| formula | symmetry | case | theory | remark | formation energy per atom [eV/atom] |
|---|---|---|---|---|---|
| ZrTiMo2Mg2C2 | P3m1 | 2:2 superlattice | AM05 | doubtful: it includes the strain energy of another functional's geometry | -0.28 |
| Ag2AlGaS4 | I-4 | 1:1 superlattice | PET-OMAD-S+D3(BJ) (machine-learned potential) | - | -0.68 |
| NbPtSi | Pnma | - | r2SCAN meta-GGA | - | -0.86 |
| La2FeRuAl6 | P4/mmm | 1:1 superlattice | revTPSS | doubtful: it includes the strain energy of another functional's geometry | -0.41 |
| KNaIn2As2 | P21/m | 2:2 superlattice | MS0 | doubtful: it includes the strain energy of another functional's geometry | -0.43 |
| LaTaFeSn2 | Cmmm | 2:2 superlattice | SevenNet-l3i5 (machine-learned potential) | - | -0.18 |
| LiNaTa2Se6 | Amm2 | - | r2SCAN meta-GGA | - | -0.85 |
| MoWBC2 | Imm2 | 3:3 superlattice | DFT (PBEsol) | - | 0.27 |
| Mn2Cu5Ni5 | Pmc21 | 2 + 2 superlattice | HSE06 hybrid DFT | doubtful: it includes the strain energy of another functional's geometry | -0.01 |
| Ti4Cu3Ni3 | Cmmm | 1:1 superlattice | MACE-MPA-0 (machine-learned potential) | - | -0.23 |
| Ni3Bi | Pm-3m | - | r2SCAN meta-GGA | doubtful: it includes the strain energy of another functional's geometry | 0.22 |
| MgGa2Se4 (magnesium gallium selenide) | P-42m | - | PET-OMAD-S (machine-learned potential) | - | -0.75 |